Calculated properties

Crystal; Symmetry; Case; Functional; Remark; Result; expt.
Bi2Te2Se; -; sheet; PBE; -; electron affinity 4.50 eV; -
monoclinic MgTiO3; #12; -; PBE; -; theoretical band gap 2.77 eV; MgTiO3 (geikielite, R-3): band gap 3.7 eV
InGaSSe; P3m1; sheet, 2 layers; HSE06@PBE; -; theoretical band gap 2.09 eV; -
hexagonal Ga2Se3; #178; (0001) surface, 6.4-Å-thick slab; PBEsol; -; "mean distance to the nearest neighbour 2.396 Å; distance between the film's outermost nuclei 4.260 Å; shortest distance between two atoms 2.354 Å"; -
tetragonal MoNi; #123; (101) surface, 6.4-Å-thick slab; PBEsol; -; "mean distance to the nearest neighbour 2.560 Å; distance between the film's outermost nuclei 4.168 Å; shortest distance between two atoms 2.554 Å"; -
Cs2PtCl3I3; R3m; (11-20) surface, 12.1 Å film; PBE; -; theoretical band gap 1.25 eV; -
trigonal NbWMo2S8; #156; neutral S vacancy (site 6 of 8), 36-site supercell; LDA; -; density of states within about 0.4 eV of the Fermi level 0.259 states/eV per atom; -
diamond-cubic Ge; -; (001) surface, slab thickness 7.1 Å, H-passivated; SevenNet-l3i5 (machine-learned potential); -; surface energy relative to the bulk and H2 molecules 0.712 J/m²; -
orthorhombic Al4P2AsSb; #25; -; PET-MAD-S 1.6+D3(BJ) (machine-learned potential); -; formation energy -0.51 eV per atom; -
Hg4Zn4Se3STe4; Pm; -; HSE06; doubtful: it includes the strain energy of another functional's geometry; energy of mixing from HgZnSTe and HgZnSeTe in the R3m structure -1.377 meV/atom; -
SnSi2O6; C2; Ga substituting for Sn, 1 in 4; PBEsol; -; "net spin moment of the cell 1 μB; largest spin moment on one atom 0.135 μB"; -
α-cristobalite SiO2; P41212; neutral H interstitial, 24-atom cell; HSE06; -; "theoretical widest gap near the Fermi level 5.383 eV; theoretical gap between filled and empty levels 5.383 eV; net spin moment of the cell 1 μB; largest spin moment on one atom 0.385 μB"; undoped SiO2 (phase not stated): band gap 9.0 eV (indirect)
WMoSe4; P-6m2; Re substituting for Mo, 1 in 4; PBE+D3(BJ); doubtful; "net spin moment of the cell 0.245 μB; largest spin moment on one atom 0.085 μB"; -
orthorhombic In2Ga3P2As3; #44; (010) surface, 4.1-Å-thick slab; LAK; -; ionization energy 5.14 eV; -
tetragonal RuAl2; #139; (110) surface, 17.8-Å-thick slab; PBEsol; -; work function 4.46 eV; -
trigonal YScInN3; #156; -; PBE; without LO-TO splitting; highest zone-center phonon 573 cm⁻¹; -